Simulation summary

1. trigonal Mg2SiSe4 (P-3m1): TPSSh calculated bandgap energy 2.18 eV
2. triclinic C10H14O4Pt (P-1): r²SCAN+rVV10+SOC (remark: doubtful) hole effective mass (harmonic mean over directions) 2.442 m_e
3. tetragonal CrMnAl (I4mm): DFT-r2SCAN Debye temperature derived from elastic moduli 691.6 K
4. monoclinic Mn2Ag2AsS6 (C2/m), (100)-layered antiferromagnetic order: DFT-PBEsol electronic density of states near the Fermi level (within about 0.4 eV) 0.500 states/eV per atom, largest atomic spin magnetic moment 1.990 Bohr magnetons, energy relative to the FM-initialized state -26.73 meV per Mn atom
5. tetragonal YTiPt2 (P4/mmm), fixed YHfPt2 cell: SCAN+rVV10 electronic density of states near the Fermi level (within about 0.2 eV) 0.730 states/eV per atom, avg. Fermi velocity v_F 4.131 10⁵ m/s
6. orthorhombic KO (Cmce), uniaxial [100] strain of -1.5%: DFT (LDA) (remark: doubtful) hole effective mass (harmonic mean over directions) 3.362 m_e
7. trigonal Si4GeSn3 (P3m1): WC electronic density of states near the Fermi level (within about 0.2 eV) 0.027 states/eV per atom
8. trigonal IrCu2Al3 (P-3m1): vdW-DF-C09 (remark: doubtful: it includes the strain energy of another functional's geometry) heat of formation -0.47 eV atom⁻¹
9. orthorhombic BaSr3O8 (Pmm2), sheared by +1.12% between the [001] and [100] axes: DFT-HSE06 calculated bandgap energy 4.16 eV
10. tetragonal ScCoC (P4_2/mmc), (100)-layered antiferromagnetic order: DFT-PBEsol V/N 12.6 Å3/atom
11. B4 MgSe, -2.25% [11-20] uniaxial strain, lateral dimensions fixed: DFT-PBEsol hole effective mass (harmonic mean over directions) 0.554 m_e, energy relative to the unstrained structure 3.021 meV per atom, uniaxial stress (+ tensile, − compressive) -1.617 GPa
12. MgAg2HfSe4 (I-4): DFT-HSE06 crystallographic density D_x 5.521 g/cm³, average distance from each atom to its closest neighbor 2.572 Å, length of lattice vector a 6.097 Å, lattice parameter c 11.88 Å, average nearest-neighbor distance at the 4-coordinate Hf site 2.524 Å